Simulation summary

1. Mg(0001) (P63/mmc) on top of Nb2B3(010) (Cmcm): r2SCAN+rVV10 work of separation 2.69 J/m2, closest atomic contact across the interface 2.75 angstrom, interfacial contact potential -0.235 eV
2. NaScO2(10-14) (R-3m) on top of MgCl2(0001) (P-3m1), lattice match 2: r2SCAN+rVV10 work of separation 0.265 J/m2, closest atomic contact across the interface 2.95 angstrom, interface dipole potential 0.0991 eV
3. CdTe(100) (F-43m) on top of CaSc2O4(001) (Pnma), lattice match 2: r2SCAN+rVV10 work of separation 0.630 J/m2, closest atomic contact across the interface 2.29 angstrom, interface dipole potential 0.545 eV
4. Ge3N4(10-10) (P31c) on top of KLaTe2(10-14) (R-3m): r2SCAN+rVV10 work of separation 1.38 J/m2, closest atomic contact across the interface 2.21 angstrom, interface dipole potential 0.658 eV
5. YB12(100) (Fm-3m) on top of ZrSi(010) (Cmcm): r2SCAN+rVV10 work of separation 3.47 J/m2, closest atomic contact across the interface 2.26 angstrom, interfacial contact potential 0.634 eV
6. PdF4(110) (Fdd2) on top of CuInSe2(101) (I-42d): r2SCAN+rVV10 work of separation 1.89 J/m2, closest atomic contact across the interface 2.12 angstrom, interface dipole potential 3.98 eV
7. Al(111) (Fm-3m) on top of Cr3Si(111) (Pm-3n), lattice match 4: r2SCAN+rVV10 work of separation 3.94 J/m2, closest atomic contact across the interface 2.45 angstrom, interfacial contact potential -0.138 eV
8. P-4m2 HgCdTe2(001) [zincblende (100)] on P-3m1 SnSe2(0001): r2SCAN+rVV10 work of separation 0.239 J/m2, closest atomic contact across the interface 3.26 angstrom, interface dipole potential -0.245 eV